Simulation summary

r2SCAN-D4/SMD//B3LYP-D4 predicts that the aqueous cleavage of the Si-H bond of Si(SiH3)3-H (a cluster model of silicon) by HF (1 further explicit water, etchant at 1 mol/L, direct path with no adduct) (remark: this method missed its lab check; the change with temperature is unreliable) has a log₁₀(k_TST/s⁻¹) per bond (80 °C, [etchant] = 1 M) of -8.9.
optB88-vdW//rev-vdW-DF2 gives the reaction Al(N(CH3)2)2(Me-amd)* → Al(N(CH3)2)(Me-amd)* + N(CH3)2* on Al/Cu-terminated θ-CuAl2(101) (Me-amd: N,N'-dimethylacetamidinate) (remark: the same calculation in rev-vdW-DF2 missed its lab check) an activation energy from the adsorbed reactant of 0.67 eV and an energy of the activated complex relative to the reactant in the gas phase of -1.71 eV.
PBE0-D3(BJ)/SMD//B3LYP-D4 with no outer waters and a literature proton hydration energy predicts that the reaction [Ga(C3H4N2)2(H2O)4]³⁺ ⇌ [Ga(C3H4N2)2(OH)(H2O)3]²⁺ + H⁺ in aqueous solution (ligand, in any protonation state: pyrazole) (remark: the same calculation in ωB97M-V/SMD missed its lab check; the method's mean absolute error on like measurements is 4.1 log units) has a pKa (25 °C) of -0.9.
r2SCAN predicts that an O atom (bonded to 3 In at 2.03 to 2.20 Å) in amorphous In-Ga-O with In:Ga = 1:2 (defect-free, quenched sample 7) (remark: such values missed their lab check; a learned potential made the glass) has a ¹⁷O C_Q of 5.62 MHz and a η (EFG) of 0.59.
r2SCAN gives an added Al atom in Mo3Si (Pm-3n) (having taken the site of one Si, which it pushed off) a Bader charge on Al of 1.48 e, an atomic magnetic moment of aluminum of 0 Bohr magnetons, a trace of the relaxation volume tensor of 22.8 Å³, a d_min(Al-Si) of 2.42 Å and a d_min(Al-Mo) of 2.65 Å.
rev-vdW-DF2//r2SCAN+rVV10 gives the etch step *RuO2 + *Cl → RuO2Cl(g) (the Ru is an adatom, and takes Cl from the terrace) on Ru(10-10) with 1.1 Cl per nm² on its terrace (0.92 nm² cell) (remark: not checked against measurements; its electronic state is in doubt; r2SCAN+rVV10's magnetism here may be an artefact; the open-shell product is less sure) a ΔE_r for forming the separated products of 6.85 eV and a desorption energy of the volatile product of 6.38 eV.
DD-PBE0 on HSE06 geometries gives substitutional Si on the Al site next to a N vacancy in 2H-AlN (charge -1, spin 1/2, about Cs symmetry, nucleus: Al with 3 N at 2.00 to 2.01 Å, with the most spin) (remark: the isotropic part lacks core polarization) an a_iso(²⁷Al) of 48.1 MHz and a ²⁷Al dipolar hyperfine coupling b (A_∥ = a_iso + 2b) of 12.0 MHz.
RPBE//rev-vdW-DF2 predicts that the dissociation of adsorbed TaBr into adsorbed Ta and Br on the Al-terminated Al3Ta(110) surface precovered with 2.9 I per nm² (1.4 nm² cell) (remark: an adsorbed state may be short-lived) has an activation energy from the adsorbed reactant of 0.26 eV and an E_a of the reverse step, with the products adsorbed apart as the reference of 0.21 eV.
r2SCAN gives ZnO (P63mc) with Ge on 2.08% of the Zn sites (8.8×10²⁰ cm⁻³) (periodic array of neutral dopants, at the undoped r2SCAN lattice, site symmetry 3m, no spin-orbit coupling) (remark: not checked against measurements) a number of delocalised electrons contributed per dopant of 2.
rev-vdW-DF2//r2SCAN+rVV10 predicts that the reaction Mg(C5H5)2(g) + H* → MgC5H5* + C5H6(g) (exchange with a surface group; the molecule's C atom bonds to the surface group's H atom, and the rest of the molecule stays on the surface) at a surface N atom on H-passivated InN(000-1) (H on three top atoms in four, 1.30 nm² cell) (remark: not checked against measurements; a lower path may exist; the saddle may be that of another motion) has an activation barrier relative to the adsorbed state of 1.27 eV, a transition-state energy relative to the separated reactants of 0.33 eV, an E_a,rev (from adsorbed products) of 0.11 eV and an overall energy barrier including desorption (largest rise from any state to a later one) of 1.27 eV.
DD-PBE0 on HSE06 geometries gives substitutional Ir on the Ga site in wurtzite GaN (charge +1, spin 1/2, about Cs symmetry, nucleus: N with 1 Ir at 1.97 Å and 3 Ga at 1.98 to 1.99 Å, 1.97 Å from the atom with the most spin) an isotropic hyperfine parameter A_iso of ¹⁴N of 0.38 MHz, a ¹⁴N dipolar HFCC A_dip (A∥ = A_iso + 2A_dip) of 3.01 MHz, a ¹⁴N quadrupole coupling constant e²qQ/h of 2.61 MHz and an atomic spin population (Voronoi partitioning) of 0.056 electrons.
optB86b-vdW on r2SCAN geometries gives substitutional Be on the Mo site in MoC (P-6m2) (remark: not checked against measurements) a dissolution energy of Be with elemental bulk Be and Mo as reference states of 4.10 eV.
ωB97M-V/C-PCM//B3LYP-D4 predicts that the breaking of the Si-N bond by HF2⁻(aq) in SiN_x modeled as the cluster Si(NH2)2(OH)-NHSiH3 (no further explicit waters, etchant at 1 mol/L, an alternative to the lowest path found, associative path) (remark: this method missed its lab check; with so few waters the barrier may be far off; ωB97M-V's Si-N barriers are far below those from measured etch rates) has a free energy of activation ΔG_act (25 °C, max. rise from reactants or any prior minimum) of 87.1 kJ/mol.
DD-PBE0 on HSE06 geometries gives a substitutional Se dopant next to a substitutional Te dopant in c-Si (charge +1, spin 1/2, about C3v symmetry, nucleus: Si with 4 Si at 2.35 to 2.36 Å, 3.87 Å from the atom with the most spin, mean of 3 alike) (remark: probably depends on the cell's size; sensitive to the k-mesh) an atomic spin population (Voronoi partitioning) of 0.009 electrons.
harmonic transition-state theory on r2SCAN+rVV10//rev-vdW-DF2 predicts that the reaction COOH* → CO2* + H* on Si/Ti-terminated Ti5Si3(0001) (remark: the same calculation in rev-vdW-DF2 missed its lab check on barriers; run without spin, with rev-vdW-DF2's change with spin added; the program warned about an electronic state) has a log10 of the rate constant of the forward reaction in s⁻¹ at 200 °C of 6.3, a log10 of the rate constant of the forward reaction in s⁻¹ at 300 °C of 7.5, a log10 of the rate constant of the forward reaction in s⁻¹ at 400 °C of 8.4 and a log10(k_rev/s⁻¹) at 300 °C, per site at unit coverages of -8.5.
HSE06 on r2SCAN geometries gives an O atom (bonded to 3 In and 1 Zn at 2.00 to 2.27 Å) in amorphous In-Ga-Zn oxide (In:Ga:Zn = 2:1:3) (defect-free, quenched sample 3) (remark: such values missed their lab check; a learned potential made the glass) a ¹⁷O C_Q of 4.46 MHz.